Computed values

According to HISS, Al on In's site with added H near the interface of amorphous HfO2 on amorphous In3GaZn2O8 (3.3 Å into the amorphous In3GaZn2O8 from interface 1) (remark: one site in one model; not checked against measurements) has a defect passivation energy, H₂ molecule reference, mid-gap Fermi level of amorphous In₃GaZn₂O₈ (negative = energy released) of -1.56 eV.
According to RPBE on rescaled r2SCAN geometries, a freestanding 0.85 nm thick membrane with (0001) surface orientation, made of Ru in P6₃/mmc, hexagonal (4 monolayers) (remark: not checked against measurements) has an energy per atom relative to the bulk crystal at 0 K of 0.490 eV per atom and an energy relative to bulk, normalised to the nominal surface area (T = 0 K) of 2.42 J/m².
At the ωB97M-V//ωB97X-D3(BJ) level, removal of one neutral chlorine atom from SO₂Cl⁺ in vacuum to leave SO₂⁺ (remark: not checked against measurements) shows a dissociation energy D_0 of 2.89 eV.
At the r2SCAN level, a Zn atom (neighbours O at 1.96, 1.99, 2.08 and 2.17 Å; H at 1.68 Å; nearest metal In at 2.96 Å; 1.68 Å from the defect) at interstitial H (charge 0; as H on metal; nearest metals Zn at 1.7 Å, Zn at 2.0 Å, Zn at 2.5 Å, In at 2.6 Å and Zn at 3.0 Å) in In-Ga-Zn oxide (amorphous, 5:1:6 metal atomic ratio) (remark: a learned potential made the glass; the structure isn't a minimum in HSE06; the isotropic part lacks core polarization; this form is never the stable one in HSE06) shows an isotropic value of the ⁶⁷Zn hyperfine A tensor of -39.1 MHz, a ⁶⁷Zn hyperfine tensor eigenvalue closest to zero of -20.4 MHz, a ⁶⁷Zn hyperfine coupling Ayy (intermediate-magnitude principal value) of -44.8 MHz and a ⁶⁷Zn hyperfine coupling Azz (largest-magnitude principal value) of -52.1 MHz.
At the transition-state theory on r2SCAN+rVV10 level, the reaction Si-O + HF → Si-F + H-O of one molecule with one Si-O bond in amorphous SiO₂ network (for one representative 1.63 Å Si–O bond, attacked Si coordinated by 4 O, leaving O by 2 Si, Si–O–Si angle 128°) (remark: not checked against measurements; a learned potential made the glass; no tunnelling or back reaction) shows a pre-exponential factor including the ZPE term at 25 °C (log10 of the value in s⁻¹) of 12.6, a log₁₀ of the elementary-step rate constant in s⁻¹ once the molecule has reached the bond, at 400 °C of 2.6, a decadic logarithm of the rate in s⁻¹, normalised per bond, with the dissolved molecules in equilibrium with 1 bar of gas at 400 °C of -0.8, a pre-exponential factor including the ZPE term at 400 °C (log10 of the value in s⁻¹) of 11.9, a log₁₀ of the elementary-step rate constant in s⁻¹ once the molecule has reached the bond, at 900 °C of 6.3 and a decadic logarithm of the rate in s⁻¹, normalised per bond, with the dissolved molecules in equilibrium with 1 bar of gas at 900 °C of 1.8.
At the PBEsol ΔSCF on r2SCAN+rVV10 geometries level, a C atom (bonded to H, 2 C and Mo, and to Mo of the surface; C-C 1.44 to 1.48 Å, C-Mo 2.40 Å, C-surface Mo 2.55 Å; one of 2 alike) of intact adsorbed Mo(C6H6)2 on bare Mo(110) (coverage 0.89 per nm²) (remark: its lab check passed, but had no case like this; partly dissociated, with a bond stretched by over 18%; at best metastable, as a reacted form is lower) shows a C 1s core-level binding energy (CLBE, Fermi-level reference, aligned to one measured peak) of 284.58 eV.
According to HSE06, V replacing S in isolated single-layer 2H-WS₂ (remark: such values missed their lab check) has an E(1+/0) - E_VBM of 0.57 eV, an E_CBM - E(1+/0) of 1.80 eV, a (+1/0) transition level referenced to vacuum of -5.55 eV, an E(0/1-) - E_VBM of 1.85 eV, an E_CBM - E(0/1-) of 0.51 eV and a (0/-1) transition level referenced to vacuum of -4.26 eV.
At the ωB97M-V/C-PCM//B3LYP-D4 level, the breaking in water of the silicon–oxygen bond of Si(OH)₂F-OSi(OH)₃, a cluster mimicking SiO₂, by NH₂OH binding through its own oxygen (with 3 extra explicit water molecules and 1 M etchant, via an associative route) (remark: this method missed its lab check) shows an overall free-energy barrier ΔG‡ (25 °C, largest climb from the reactants or any earlier minimum) of 75.7 kJ mol⁻¹ and a log10 of the Eyring rate constant per bond (s⁻¹) at 25 °C and 1 M etchant of -0.5.
At the HSE06 level, a Si dangling bond (backed by two Si and one O) with B in place of the Si near the interface of La-doped HfO2/SiO2 on Si(001) (0.4 Å deep in Si, interface 4, bottom Si(001)/SiO₂ interface) (remark: one site in one model; not checked against measurements) shows a passivation reaction energy (negative if exothermic) exchanging atoms with α-rhombohedral B and Si (Fermi level at mid-gap of Si) of -0.15 eV.
At the RPBE//rev-vdW-DF2 level, Al(C2H5)3 adsorbed on Al/Sc-terminated Al3Sc(111) precovered with 6.9 Cl per nm² (1.16 nm² cell) (remark: the same calculation in rev-vdW-DF2 missed its lab check on clean surfaces; it binds differently on the clean surface) shows a change in adsorbate binding energy from the clean surface (positive = weakened, negative = strengthened) of 0.40 eV.
According to ωB97M-V//ωB97X-D3(BJ), the fragmentation of gas-phase Mn(CO)₅⁺ to CO⁺ and neutral Mn(CO)₄ (remark: not checked against measurements; the double hybrid and the other functionals disagree; far from the other functionals; a ground state's spin is unsure) has a dissociation energy D_0 of 8.85 eV.
According to r2SCAN-D4/SMD//B3LYP-D4 with no outer waters, the aqueous conversion of [Cu(CH4N2O)(H2O)2]⁺ (distorted T-shaped, singlet, ligand bound by 1 carbonyl O) to [Cu(CH4N2O)(H2O)]⁺ (linear, singlet, ligand bound by 1 carbonyl O) (balanced by liquid water; ligand, in any protonation state: urea) (remark: not checked against measurements) has a ΔG°(25 °C) of -1.8 kJ mol⁻¹.
According to LC-ωPBE, a dangling bond on an N atom bonded to three Ga, near Si₃N₄/polar-GaN interfaces (0.9 Å into the GaN from interface 2, the N face, (000-1), of GaN against Si3N4, total charge 0, reaction: N• + H2 → N-H + H) (remark: one path at one site in one model; the released atom ends up bonded, not free; not checked against measurements) has an apparent reaction barrier measured from the isolated neutral dangling bond and gaseous H₂ of 0.86 eV, a relative energy of the final state (zero: separated neutral dangling bond and H₂ gas molecule) of -0.36 eV and a reaction energy for infinitely separated reactants and products of -0.37 eV.
According to r2SCAN with semicore states, an O atom (bonded to 2 Ga and 2 Zn at 1.94 to 2.10 Å) in In-Ga-Zn oxide (amorphous, 1:3:2 metal atomic ratio) (quenched sample no. 3, free of defects) (remark: such values missed their lab check; a learned potential made the glass) has a ¹⁷O C_Q of 3.06 MHz.
According to ωB97X-D3(BJ), gaseous WO2H(OiPr) (name: hydrido(isopropoxo)dioxotungsten) has a ZPVE of 3.078 eV.
At the r2SCAN+rVV10 on rescaled rev-vdW-DF2 geometries level, one W atom filling a single Co vacancy 2.1 Å beneath the Al/Co-terminated (110) facet of CoAl (remark: the same calculation in rev-vdW-DF2 missed its lab check on pure metals; the slab may have a lower magnetic state) shows a formation energy of substitutional W on the Co site, referenced to solid W and ferromagnetic solid Co of 2.09 eV and a ΔE_seg (this site minus the equivalent site at 4.1 Å depth) of -1.18 eV.
At the r2SCAN level, the fcc Rh(111) / 3.6 H atoms per nm² / fcc Rh(111) junction (listed from the bottom up, close-packed rows parallel, the two leads aligned) (remark: an idealized interface) shows a Bader charge per area on the H (positive = electron loss) of -0.3 e/nm².
According to r2SCAN+rVV10, a surface Hf atom (bonded to 6 O, and to N of the adsorbate; 3.0 Å below the adsorbate-free surface's top heavy atom) beside reacted Zr(NMe2)4 (turned into C8H25N4Zr (with H from the slab, on Hf and O)) on a-HfO₂ with OH coverage of 6.7 nm⁻² (adsorbed at an areal density of 0.84/nm²) (remark: one small patch, and a learned potential made the glass; other products may be lower) has a smallest bonded Hf–O distance of 2.05 Å, a d_max(Hf–O) of 2.24 Å and a d(Hf–N_ads) of 2.41 Å.
According to rev-vdW-DF2, the reaction SiCl3OH* → SiCl2OH* + Cl* on Ru/Si-terminated CsCl-type RuSi(110) (remark: this method missed its lab check) has a transition-state energy relative to the adsorbed reactant of 0.75 eV and an energy of the activated complex relative to the reactant in the gas phase of 0.18 eV.
At the transition-state theory on r2SCAN+rVV10 (no better than guessing on published processes) level, the initial uptake of SiH3Cl with no inhibitor on bare Si(100), with buckled dimers (p(2×2)) versus dried amorphous SiO2, with strained, exposed Si and 1.4 free OH per nm² (precursor at 10 Pa) (remark: this method missed its lab check on sticking probabilities; first steps on ideal surfaces, not a film's selectivity; one patch of a glass that a learned potential made; the limits are for a further step that takes 1 s or no time; the slab has a lower form; this approach missed its lab check on selectivity) shows a lower-bound Δlog₁₀(uptake rate) at 400 °C (bare Si minus dried SiO₂) of 1.5, a lower-bound Δlog₁₀(uptake rate) at 500 °C (bare Si minus dried SiO₂) of 1.3, a lower-bound Δlog₁₀(uptake rate) at 600 °C (bare Si minus dried SiO₂) of 0.7, an upper limit of log10 uptake-rate selectivity for bare Si over dried SiO₂ at 400 °C of 3.8, an upper limit of log10 uptake-rate selectivity for bare Si over dried SiO₂ at 500 °C of 3.3 and an upper limit of log10 uptake-rate selectivity for bare Si over dried SiO₂ at 600 °C of 2.5.
According to PBEsol ΔSCF on r2SCAN+rVV10 geometries, a surface Ru atom (bonded to 6 Al and 4 Ru, and to I of the adsorbate; level with the adsorbate-free surface's top heavy atom; one of 4 alike) beside intact adsorbed TiI4 on clean RuAl(110) surface (adsorbed at an areal density of 1.00/nm²) (remark: its lab check passed, but had no case like this; partly dissociated, with a bond stretched by over 18%; its calibration, in a metal, may not carry over; at best metastable, as a reacted form is lower) has a Ru 3d5/2 core-level binding energy (CLBE, Fermi-level reference, aligned to one measured peak) of 278.71 eV.
According to dielectric-dependent range-separated hybrid r2SCAN, interstitial N inside the layer in free-standing monolayer 1T-SnSe2 (remark: the same atoms are lower as another defect; such values missed their lab check) has an E(1+/0) - E_VBM of 0.75 eV, an E_CBM - E(1+/0) of 1.61 eV, a (+1/0) transition level referenced to vacuum of -6.29 eV, an E(0/1-) - E_VBM of 1.46 eV, an E_CBM - E(0/1-) of 0.90 eV and a (0/-1) transition level referenced to vacuum of -5.58 eV.
At the PBEsol ΔSCF on r2SCAN+rVV10 geometries level, a surface Al atom (bonded to 3 O, and to N of the adsorbate; 0.4 Å above the adsorbate-free surface's top heavy atom) beside intact adsorbed benzotriazole on bare (0001) surface of α-Al₂O₃ (adsorbed at an areal density of 0.73/nm²) (remark: its lab check passed, but had no case like this) shows an Al 2p3/2 CLS relative to the substrate component of -0.27 eV.
At the ωB97M-V/SMD//B3LYP-D4 level, the aqueous reaction HBr + InCl2(SbH2)(H2O) → InBrCl2(H2O) + SbH3 (undissociated molecules at 1 mol/L in pure water, no explicit solvent) (remark: checked against only a few measurements) shows a reaction free energy at 25 °C of -29.2 kJ mol⁻¹ and a ΔrE (electronic) of -27.4 kJ mol⁻¹.
According to r2SCAN-D4//ωB97X-D3(BJ), the gas-phase dissociation styrene → C8H7 (SMILES [CH]=Cc1ccccc1) + H (remark: not checked against measurements) has a bond dissociation energy at 0 K of 4.50 eV.
According to PBEsol, wurtzite-phase Al₀.₇₅Sc₀.₂₅N in which 2.08% of the anions are replaced by carbon and 2.08% by oxygen (fully relaxed, single Al₃₆Sc₁₂CN₄₆O SQS) (remark: not checked against measurements) has a unit-cell parameter a of 3.236 Å and a c of 4.961 Å.
According to PBEsol ΔSCF on r2SCAN+rVV10 geometries, an N atom (bonded to H and 2 C, and to Ir of the surface) of intact adsorbed pyrrole on Ir(111) surface with a 1/4 ML (2×2) oxygen overlayer in fcc hollow sites (adsorbed at an areal density of 0.98/nm²) (remark: its lab check passed, but had no case like this; a bond of the surface opens) has a N 1s core-level binding energy (CLBE, Fermi-level reference, aligned to one measured peak) of 399.62 eV.
At the r2SCAN level, an O atom (bonded to 3 In and 1 Ga; 3.03 Å from the defect) at interstitial H (charge -1; as a hydroxyl; nearest metals Ga at 2.4 Å, Ga at 2.4 Å, Ga at 2.6 Å, In at 2.9 Å and In at 3.1 Å) in amorphous In-Ga oxide (In:Ga = 1:1) (remark: such values missed their lab check; a learned potential made the glass; it may ionize in a larger cell; metals trap two of the electrons, and in HSE06 such forms are almost never as stable as charge +1; includes a lasting rearrangement of the glass) shows a ¹⁷O C_Q of -2.12 MHz and a quadrupolar asymmetry parameter ηQ of 0.34.
At the ωB97M-V//ωB97X-D3(BJ) level, the gas-phase dissociation nBuOH → nPr + CH2OH (parent molecule: 1-butanol) (remark: not checked against measurements) shows a bond dissociation energy at 0 K of 3.61 eV.
According to DD-PBE0 + transition-state theory with r2SCAN prefactors, H_i defect in amorphous In-Zn oxide, cation ratio In:Zn = 1:3 (structure 4, 153 atoms per cell) (remark: a learned potential made the glass; the activation energy is too high, to judge by measurements; the highest saddle's energy is only estimated) has a log10 of the defect diffusivity in cm²/s, charge +1, 100 °C of -14.8, a log10 of the defect diffusivity in cm²/s, charge +1, 200 °C of -11.9, a log10 of the defect diffusivity in cm²/s, charge +1, 300 °C of -10.0 and a log10 of the defect diffusivity in cm²/s, charge +1, 400 °C of -8.7.
According to r2SCAN+rVV10, one V atom on substrate-free monolayer 1H-WS₂ with a W-centred vacancy complex that includes all six S neighbours, three from each face (adatom binding site, substrate supercell of 74 atoms) has a HOMO energy relative to the vacuum level on the atom's side of -5.73 eV and a LUMO energy relative to the vacuum level on the atom's side of -5.46 eV.
At the HSE06 on r2SCAN geometries level, an In atom (neighbours O at 1.98, 2.03, 2.09 and 2.21 Å; nearest metal Zn at 2.91 Å; 2.33 Å from the defect) at an O vacancy (charge +1; the missing O was bonded to 2 In and 1 Ga; nearest metals Ga at 1.7 Å, In at 2.0 Å, In at 2.3 Å, Ga at 3.3 Å and Zn at 3.8 Å) in low-density amorphous structure of InGaZnO₄ at 4.75 grams per cubic centimetre (remark: a learned potential made the glass; this form is never the stable one in HSE06) shows a spin-up minus spin-down s-electron count in the atomic PAW sphere of 0.003 electrons, a l = 1 projected spin population in the atom's PAW augmentation sphere of 0.001 electrons and a d-projected spin population within the atomic PAW sphere of 0.003 electrons.